Computed values

| formula | symmetry | system | theory | remark | result | experiment |
|---|---|---|---|---|---|---|
| Cu2ZrSTe2 | C2/m | - | PET-OMat-S (machine-learned potential) | - | enthalpy of formation -0.7 eV per atom | - |
| BaRhCoP2 | #119 | - | SevenNet-0 (machine-learned potential) | - | V/N 19 Å^3/atom | - |
| ordered PtSe0.5S0.5 | #69 | -0.75% axial strain in the [100] direction | DFT-HSE06 | without LO-TO splitting | highest optical phonon frequency at Γ 408 cm⁻¹ | - |
| Cd2Hg5Te7 | #160 | - | Stillinger-Weber (force field) | without LO-TO splitting | highest optical phonon frequency at Γ 198 cm⁻¹ | - |
| W6IrAl | #200 | - | PET-OMat-S (machine-learned potential) | - | Voigt–Reuss–Hill shear modulus 137.4 GPa; Young's modulus (Voigt–Reuss–Hill average) 352.4 GPa; single-crystal elastic constant C11 553.3 GPa; single-crystal elastic constant C12 128.5 GPa; single-crystal elastic constant C44 101.9 GPa; ν_H 0.282 | - |
| ScAlN2 | R-3m | -2.4% uniaxial strain along [11-20] | r2SCANh | - | calculated electronic band gap 1.8 eV | - |
| CaPdGa2Sn | #107 | - | DFT (LDA) | - | enthalpy of formation -0.6 eV per atom | - |
| HfSnTe4 | #2 | - | rev-vdW-DF2 | - | electronic DOS in a window of about ±0.4 eV centered on the Fermi energy 0.442 states/eV per atom | - |
| TiRuNiZn | Pmmm | - | DFT-PBEsol | - | enthalpy of formation -0.4 eV per atom | - |
| K2AgSbO4 | #82 | biaxial ε_∥ = +1%, (001) plane | DFT-r2SCAN | without LO-TO splitting | highest optical phonon frequency at Γ 695 cm⁻¹ | - |
| Ca2YAuO6 | #225 | - | DFT-PBEsol | doubtful | CBM effective mass 0.46 mₑ | - |
| NaAgS | #67 | - | DFT-r2SCAN | - | isotropic aggregate V_S 1.481 km s⁻¹; Debye temperature derived from elastic moduli 172.7 K | - |
| Cd3Be4S6Se | #160 | - | DFT-PBEsol | - | enthalpy of formation -0.7 eV per atom | - |
| D03 triiron silicide | - | -0.8% axial strain in the [001] direction | DFT-r2SCAN | without LO-TO splitting | highest optical phonon frequency at Γ 348 cm⁻¹ | - |
| 6H-carborundum | #186 | biaxial ε_∥ = +1.6%, (0001) plane | DFT-r2SCAN | - | calculated electronic band gap 2.3 eV | unstrained SiC (α (mainly 6H), P63mc): band gap 2.86 eV (298 K) |
| TaPt5 | #12 | - | DFT-HSE06 | without LO-TO splitting | highest optical phonon frequency at Γ 180 cm⁻¹ | - |
| ordered Sr0.5Ca0.5RuP | #74 | - | DFT-r2SCAN | doubtful: the cell and its end members may not have kept one structure | formation energy referenced to the P4/nmm phases of SrRuP and CaRuP -0.014 meV/atom | - |
| Li2CdSnS4 | #121 | biaxial ε_∥ = +1.5%, (001) plane | DFT-r2SCAN | - | out-of-plane strain normal to (001) -2.103 % | - |
| ruthenia | #136 | biaxial ε_∥ = -1.5%, (001) plane | PET-OMat-S (machine-learned potential) | without LO-TO splitting | highest optical phonon frequency at Γ 716 cm⁻¹ | unstrained RuO2 (rutile, P42/mnm): highest zone-centre phonon 716 cm⁻¹ (single crystal, B2g, highest of Raman-active modes only, Raman scattering) |
| ordered Sn0.5Ge0.5 | #12 | P = 8 GPa | PET-OMat-S (machine-learned potential) | without LO-TO splitting | highest optical phonon frequency at Γ 299 cm⁻¹ | - |
| NbRuCu2 | #123 | lattice parameters set to NbRuIr2 values | DFT-HSE06 | - | calculated electronic band gap 0.0 eV | - |
| Ti2AlC | #166 | biaxial ε_∥ = -1.5%, (11-20) plane | DFT-r2SCAN | without LO-TO splitting | highest optical phonon frequency at Γ 677 cm⁻¹ | - |
| Hf2SnSSe5 | P3m1 | +0.8% uniaxial strain along [11-20] | rVV10 | - | elastic strain energy 0.515 meV/atom; tension-positive uniaxial stress 0.796 GPa | - |
| ordered Cs0.5Rb0.5CaAs0.5Sb0.5 | #99 | - | DFT-PBEsol | - | single-crystal elastic constant C33 29.25 GPa; single-crystal elastic constant C44 6.42 GPa; ν_H 0.271; aggregate compressional wave velocity V_P 3.028 km s⁻¹; isotropic aggregate V_S 1.697 km s⁻¹; Debye temperature derived from elastic moduli 167.5 K | - |